Simulation summary

| compound | space group | functional | result |
|---|---|---|---|
| H2PdRb | P4/mmm | r²SCAN+rVV10 | net magnetic moment 0.00 μB per atom |
| H4HfTa2 | I41/a | r²SCAN+rVV10 | spin polarisation of the current, negative for the minority spin 0.0 %; root-mean-square Fermi velocity 3.94 10⁵ m/s; lowest plasma frequency of any direction 3.24 eV; resistivity times mean free path 14.9 10⁻¹⁶ Ω m²; resistivity times mean free path, along the best axis 13.4 10⁻¹⁶ Ω m²; resistivity times mean free path, along the worst axis 19.3 10⁻¹⁶ Ω m² |